| compound | symmetry | case | method | remark | result | measured |
|---|---|---|---|---|---|---|
| Sc2GeTe4 | C2/m | - | r2SCAN+rVV10 | - | density 5.42 g cm⁻³; E_hull (compound itself excluded from the hull) 52 meV/atom; cohesive energy 4.21 eV atom⁻¹ | - |
| Th3PS2 | Immm | - | DFT-r2SCAN | - | average volume per atom 24.1 Å³ per atom | - |
| SrNi2Ge2 | I4/mmm | - | DFT-r2SCAN | - | computed energy band gap 0.00 eV | band gap 0 eV (ThCr2Si2 type, a metal, no gap) |
| Cd2Ge2Sb3N | C2 | - | DFT-r2SCAN | - | density 6.04 g cm⁻³; E_hull (compound itself excluded from the hull) 187 meV/atom; cohesive energy 2.69 eV atom⁻¹; electronic density of states at the Fermi level N(EF) 0.01 per eV per atom | - |
| CaV2O5 | Pmmn | - | DFT-r2SCAN | - | E_f -2.92 eV atom⁻¹ | - |
| ZrMnPt6 intermetallic | P4/mmm | (001)-oriented surface | DFT-r2SCAN | - | surface energy per unit area 2.05 J/m² | - |
| ZnInGaS4 (zinc indium gallium sulfide) | I-4 | - | DFT-HSE06 | - | computed smallest direct band-gap energy Eg,dir 3.05 eV | - |
| SrCaYRuO6 | Pc | - | DFT-r2SCAN | - | density 5.20 g cm⁻³; E_hull (compound itself excluded from the hull) 17 meV/atom; cohesive energy 5.86 eV atom⁻¹ | - |
| (11-21)-oriented SrGaAsO surface | P63mc | - | DFT-r2SCAN | - | surface energy per unit area 0.83 J/m² | - |
| SiAs4Te7 | P-3m1 | - | vdW-DF-cx | - | net spin moment 0.00 μ_B/atom | - |
| Y4NiMn3O12 (yttrium nickel manganese oxide) | P-1 | - | DFT-r2SCAN | - | modulus of rigidity 80 GPa; tensile modulus 211 GPa | - |
| Zr8Ru3Zn intermetallic | P4/mmm | - | DFT-r2SCAN | the crystal is unstable | energy release (−ΔE) on reactive uptake of H2 2.12 eV per molecule | - |
| PbFCl-type barium hydride bromide | - | - | diffusion Monte Carlo on cohesion (with LDA's fixed nodes) | - | diffusion Monte Carlo cohesive energy 3.63 eV atom⁻¹ | - |
| ordered Hg0.25Zn0.75Te | Pmn21 | - | DFT-r2SCAN | - | E_f -0.47 eV atom⁻¹ | - |
| MgZr2H6 | P-3m1 | - | DFT-r2SCAN | - | bulk modulus B 109 GPa | - |
| TaCuAl | Amm2 | (010) surface | DFT-r2SCAN | - | WF 4.53 eV | - |